Calculated properties

With DFT-PBE, we obtain for RePdAgIn in F-43m a magnetization M of 0.59 μ_B/atom.
Calculations on a 2D form of VSnS4 (+1.5% biaxial strain in its plane) with DFT-PBE yield a magnetization M of 0.13 μ_B/atom.